DFT results

At the TASK level, interstitial O atom in the vicinity of the a-La2O3/a-SiO2 interface (z = 1.8 Å into a-La2O3 (z = 0 at interface 1), nearest bonded atoms 4 La at q = +2 and 4 La at q = -2) (remark: one site in one model; includes a wider rearrangement of the stack; the defect moves or rebonds away from this site; not converged with the cell's size; the same calculation in HSE06 missed its lab check) shows an Et − Ev (0/-2), a-La2O3 of 0.89 eV. At the HSE06 level, an O vacancy near the interface of amorphous La2O3 on amorphous HfO2 (1.3 Å into the amorphous HfO2 from interface 1, at a site bonded to 3 Hf + 1 La) (remark: one site in one model; the glass itself may hold the carrier; not converged with the cell's size; this method missed its lab check) shows an Et − Ev (0/-2), a-La2O3 of 4.17 eV, an EC − Et (0/-2, a-La2O3) of 0.56 eV, an Et − Ev (0/-2), a-HfO2 of 4.85 eV and an EC − Et (0/-2, a-HfO2) of 0.71 eV.